Computed values

At the r²SCAN+U level, NiV2O6 (space group P-1) (remark: the magnetic order is undecided) shows a magnetization M of 0.22 μ_B/atom.